Computed values

With r2SCAN+rVV10, we obtain for the etch step (*O)3Si(NH2) + HF(g) + NH3(g) → (*O)2SiF(NH2) + *OH + NH3(g) (HF breaking the Si-O back bond, with NH3 as the proton's relay) on α-cristobalite SiO2(101) with 4.9 NH2 per nm² (1.63 nm² surface cell) (remark: not checked against measurements; a better way to the gas may need less; the surface is metastable, as it has a lower form) an E_des of the gaseous product of 0.46 eV.